{"formula": "EuYBiAuO6", "sg": "P1", "xc": "DFT-r2SCAN", "crystal density [g/cm³]": 8.55, "cohesive energy per atom [eV/atom]": 5.06}
{"formula": "BeCrN2", "sg": "R3m", "xc": "DFT-r2SCAN", "crystal density [g/cm³]": 4.88, "energy relative to the most stable decomposition products [meV atom⁻¹]": 168, "cohesive energy per atom [eV/atom]": 4.99}
{"formula": "FeV(BO3)2", "sg": "P2/c", "xc": "r2SCAN+U", "crystal density [g/cm³]": 4.14, "energy relative to the most stable decomposition products [meV atom⁻¹]": 1}
{"formula": "ordered Hf0.5Zr0.5Co2Si", "sg": "P-6m2", "xc": "DFT-r2SCAN", "crystal density [g/cm³]": 8.52, "energy relative to the most stable decomposition products [meV atom⁻¹]": 145, "cohesive energy per atom [eV/atom]": 5.53, "N(E_F) [per eV per atom]": 0.60}
{"formula": "Sr2Ge2Si", "sg": "Pmmn", "xc": "DFT-r2SCAN", "crystal density [g/cm³]": 4.14, "energy relative to the most stable decomposition products [meV atom⁻¹]": -8, "cohesive energy per atom [eV/atom]": 3.80, "N(E_F) [per eV per atom]": 0.22}
{"formula": "MgNiFeRuO6", "sg": "R3", "xc": "DFT-r2SCAN", "crystal density [g/cm³]": 5.53, "energy relative to the most stable decomposition products [meV atom⁻¹]": 32, "cohesive energy per atom [eV/atom]": 5.07}
{"formula": "SrPbYTaO6", "sg": "P42/n", "xc": "DFT-r2SCAN", "crystal density [g/cm³]": 7.68, "cohesive energy per atom [eV/atom]": 6.39}
{"formula": "η-carbide-type Ti4Cu2O", "xc": "DFT-r2SCAN", "crystal density [g/cm³]": 6.02, "energy relative to the most stable decomposition products [meV atom⁻¹]": -37, "cohesive energy per atom [eV/atom]": 5.17, "N(E_F) [per eV per atom]": 0.57}
{"formula": "Au4MoTe4", "sg": "P-1", "xc": "r2SCAN+rVV10", "crystal density [g/cm³]": 10.87, "energy relative to the most stable decomposition products [meV atom⁻¹]": 99, "cohesive energy per atom [eV/atom]": 3.51, "N(E_F) [per eV per atom]": 0.21}
{"formula": "La2MgSnTe6", "sg": "C2/m", "xc": "r2SCAN+rVV10", "crystal density [g/cm³]": 6.24, "energy relative to the most stable decomposition products [meV atom⁻¹]": 83, "cohesive energy per atom [eV/atom]": 4.04, "N(E_F) [per eV per atom]": 0.19}
{"formula": "NiSc2Se5", "sg": "P-3m1", "xc": "r2SCAN+rVV10", "crystal density [g/cm³]": 5.19, "energy relative to the most stable decomposition products [meV atom⁻¹]": 88, "cohesive energy per atom [eV/atom]": 4.63, "N(E_F) [per eV per atom]": 0.33}
{"formula": "Nb4ReZnSi9", "sg": "C2", "xc": "DFT-r2SCAN", "crystal density [g/cm³]": 6.78, "energy relative to the most stable decomposition products [meV atom⁻¹]": 65, "cohesive energy per atom [eV/atom]": 5.54, "N(E_F) [per eV per atom]": 0.36}
{"formula": "LaBi2ScO6", "sg": "P4/mmm", "xc": "r2SCAN+rVV10", "crystal density [g/cm³]": 7.67, "energy relative to the most stable decomposition products [meV atom⁻¹]": 241, "cohesive energy per atom [eV/atom]": 5.44}
{"formula": "Cu5GaO4", "sg": "P4/mmm", "xc": "DFT-r2SCAN", "crystal density [g/cm³]": 6.79, "energy relative to the most stable decomposition products [meV atom⁻¹]": 313, "cohesive energy per atom [eV/atom]": 3.97, "N(E_F) [per eV per atom]": 0.31}
{"formula": "VMoO5F", "sg": "P1", "xc": "r2SCAN+rVV10", "crystal density [g/cm³]": 4.26, "cohesive energy per atom [eV/atom]": 5.60}
{"formula": "Ga2Ge", "sg": "Pmna", "case": "no spin", "xc": "DFT-r2SCAN", "crystal density [g/cm³]": 5.68, "cohesive energy per atom [eV/atom]": 3.13, "N(E_F) [per eV per atom]": 0.22}
{"formula": "InNb2N3", "sg": "P-6m2", "case": "no spin", "xc": "DFT-r2SCAN", "crystal density [g/cm³]": 7.38, "cohesive energy per atom [eV/atom]": 5.72, "N(E_F) [per eV per atom]": 0.446}
{"formula": "CuFeO2", "sg": "Pna21", "experiment": "CuFeO2 (delafossite, R-3m): density = 5.41 g/cm³ (natural mineral)", "xc": "r2SCAN+U", "crystal density [g/cm³]": 5.27}
{"formula": "Pd2S", "sg": "Pbam", "xc": "r2SCAN+rVV10", "crystal density [g/cm³]": 8.28, "energy relative to the most stable decomposition products [meV atom⁻¹]": 49, "cohesive energy per atom [eV/atom]": 4.28, "N(E_F) [per eV per atom]": 0.22}
{"formula": "Fe2Ni2PdAs4", "sg": "Cm", "xc": "r2SCAN+rVV10", "crystal density [g/cm³]": 7.73, "energy relative to the most stable decomposition products [meV atom⁻¹]": 52, "cohesive energy per atom [eV/atom]": 4.25, "N(E_F) [per eV per atom]": 0.43}
{"formula": "Sn3SbAs", "sg": "R-3m", "case": "no spin", "xc": "r2SCAN+rVV10", "crystal density [g/cm³]": 6.80, "cohesive energy per atom [eV/atom]": 3.27, "N(E_F) [per eV per atom]": 0.29}
{"formula": "YScO2(O2)", "sg": "P-1", "xc": "DFT-r2SCAN", "crystal density [g/cm³]": 4.70, "energy relative to the most stable decomposition products [meV atom⁻¹]": 58, "cohesive energy per atom [eV/atom]": 6.42}
{"formula": "TaGaC", "sg": "P-3m1", "xc": "DFT-r2SCAN", "crystal density [g/cm³]": 10.30, "energy relative to the most stable decomposition products [meV atom⁻¹]": 641, "cohesive energy per atom [eV/atom]": 5.95, "N(E_F) [per eV per atom]": 0.38}
{"formula": "Mn2HfF12", "sg": "R-3", "xc": "r2SCAN+U", "crystal density [g/cm³]": 4.08, "energy relative to the most stable decomposition products [meV atom⁻¹]": 59}